r²SCAN+rVV10 predicts that the band of the Si-O stretch of OH bonded to Si (2 modes per cell) at the reacting site before the step O-H* + MoO2Cl2 → O-MoO2Cl* + HCl on (2×1)-reconstructed Si(100) surface with each dimer capped by one OH and one H and all OH on the same side of the row (in-plane cell area of 1.2 nm²) has a ν̃_harm of the band's lowest-wavenumber component of 804 cm⁻¹ and an ω_harm (highest mode of the band) of 818 cm⁻¹.
r²SCAN+rVV10 predicts that the band of the C-H stretch of CH3 bonded to N (the 2nd highest in wavenumber of 4 such; 4 modes per cell) at the reacting site after the step Ti(NMe2)4 → Ti(NMe2)3* + NMe2* on uncovered (0001) face of ruthenium (in-plane cell area of 1.0 nm²) (remark: such values missed their lab check in r2SCAN+rVV10; the product may have lower forms) has a ν̃_harm of the band's lowest-wavenumber component of 2940 cm⁻¹ and an ω_harm (highest mode of the band) of 2968 cm⁻¹.